First-principles data

According to DFT-PBEsol, PdNi4 intermetallic [I4/mmm] has a lowest optical phonon at the zone centre (negative if imaginary) of 113.2 cm⁻¹.
According to hybrid DFT (HSE06), a (001)-oriented surface of Au1 Cs1 Se2 Te1 [C2/c] (3.6 Å thick) has a mean distance to the nearest neighbour of 2.703 Å, a distance between the film's outermost nuclei of 2.795 Å and a shortest distance between two atoms of 2.411 Å.
At the hybrid DFT (HSE06) level, Al3 As2 P1 [C2/m] shows a volume of 17.4 Å³/atom.
At the rMS-RPBEl level, B2 Ca1 Co2 N1 [I4/mmm] (remark: doubtful: it includes the strain energy of another functional's geometry) shows an energy of formation of -0.50 eV/atom.
At the DFT (r2SCAN) level, a substitutional Pt impurity at the Pd site (Pt_Pd) in C11b Ti2Pd (1 out of 9) shows a substitution energy of -0.97 eV.
According to PET-OMat-S (machine-learned potential), a (101)-oriented surface of VWGe4 (vanadium tungsten germanide) [P4/mmm] (9.1 Å thick) has a surface energy of 1.43 J/m2.
At the r²SCAN+rVV10+SOC level, a substitutional Sb impurity at the As site (Sb_As) in Al1 As2 Ga3 P2 [Amm2] (1 out of 8) (remark: doubtful: it includes the strain energy of another functional's geometry) shows a substitution energy of 0.92 eV.
At the AM05 level, Br1 Cl2 Li1 Mg1 [P21/m] shows an energy of formation of -1.81 eV/atom.
At the hybrid DFT (HSE06) level, SrGeV2O8 [C2/m] shows a theoretical band gap of 4.68 eV.
According to hybrid DFT (HSE06), a (010)-oriented surface of double perovskite Sr2LuNbO6 (11.6 Å thick) has a theoretical smallest direct gap of 4.544 eV.
At the hybrid DFT (HSE06) level, Cd substituting for In (site 2 of 4) in ScIn4Ga3N8 [Cm] (1 in 8) shows a theoretical widest gap near the Fermi level of 1.465 eV and a theoretical gap between filled and empty levels of 0.000 eV.
According to r²SCAN+SOC, Mo substituting for Ti in TiRh3 [Pm-3m] (1 in 8) has a density of states within about 0.4 eV of the Fermi level of 0.762 states/eV per atom.
According to DFT (r2SCAN), a (010)-oriented surface of Ir5RhAl6 intermetallic [Cmmm] (6.3 Å thick) has a mean distance to the nearest neighbour of 2.552 Å, a distance between the film's outermost nuclei of 4.370 Å and a shortest distance between two atoms of 2.509 Å.
At the DFT-PBEsol level, a substitutional Cu impurity at the Zn site (Cu_Zn) in orthorhombic ZnGeN2 [Pna21] (1 out of 8) shows a substitution energy of 2.29 eV.
According to hybrid DFT (HSE06), a substitutional vanadium impurity at the Zr site (site 3 of 3) in Zr3TaWC5 (zirconium tantalum tungsten carbide) [R3m] (1 out of 12) (remark: doubtful: the result may have an error that comes from the set-up or the analysis) has a substitution energy of 1.32 eV.
At the MS-B86bl level, RuPt4Pd intermetallic [P4/mmm] shows a density of states within about 0.2 eV of the Fermi level of 1.358 states/eV per atom.